Calculated properties

* α-cristobalite SiO₂(101) surface with 4.9 single silanol groups/nm², reaction Sn-O-H* + LaCp3 → Sn-O-La(C5H5)2* + CpH (next cycle's ligand exchange; following O-H* + SnCl4 → O-SnCl3* + HCl and then O-SnCl3* + H2O → O-SnCl2(OH)* + HCl and then O-SnCl2(OH)* + H2O → O-SnCl(OH)2* + HCl and then O-SnCl(OH)2* + H2O → O-Sn(OH)3* + HCl; the grafted Sn is bonded to one O and one OH of the surface), A_cell = 1.63 nm²: rev-vdW-DF2//r2SCAN+rVV10 (remark: r2SCAN+rVV10 missed its lab check on barriers; the starting surface has a lower form) activation barrier (from the adsorbed state) 0.70 eV, transition-state energy (relative to the separated reactants) -0.70 eV, reverse barrier (from the adsorbed products) 0.47 eV